Simulation summary

- unsupported 8-cation-layer (101) slab cleaved from ferroelectric o-ZrO₂ (Pca21), polar axis c, 1×2 cell, with 3 × (OH⁻ added on the positive face and H⁺ added on the negative face) per 74 Å² cell: one-shot HSE06 on r2SCAN+rVV10 orbitals and geometries (remark: not checked against measurements; sensitive to the arrangement of H; the k-mesh can miss a band edge) electron affinity from the bulk CBM at the positive polar surface 1.59 eV, Eea relative to the bulk conduction-band edge (negatively polarised face) 0.68 eV
- unsupported 8-cation-layer Hf₀.₅Zr₀.₅O₂ (011) slab cleaved from the centrosymmetric orthorhombic Pbcn phase, indexed on a 4.9 × 5.7 × 5.2 Å cell, Hf and Zr in alternate planes, bare: one-shot HSE06 on r2SCAN+rVV10 orbitals and geometries (remark: not checked against measurements; the k-mesh can miss a band edge) E_vac − E_CBM(bulk) at the surface with the higher vacuum level 2.34 eV, electron affinity (EA) based on the bulk conduction band edge, on the side where the vacuum level is lower 2.06 eV
- unsupported 6-cation-layer (101) slab cleaved from ferroelectric o-HfO₂ (Pca21), polar axis c, with 1 × (OH⁻ added on the positive face and H⁺ added on the negative face) per 36 Å² cell: r2SCAN+rVV10 (remark: not checked against measurements; sensitive to the arrangement of H; the k-mesh can miss a band edge) electron affinity from the bulk CBM at the positive polar surface 1.47 eV, Eea relative to the bulk conduction-band edge (negatively polarised face) 1.34 eV
- unsupported (110) slab of rutile TiO₂ (space group P42/mnm) containing 4 cation layers, 2×1 cell, with 2 H2O taken up on each face per 38 Å² cell: r2SCAN+rVV10 (remark: not checked against measurements; sensitive to the arrangement of H; the k-mesh can miss a band edge) electron affinity measured from the bulk EC to the mean of the two surface vacuum levels 3.99 eV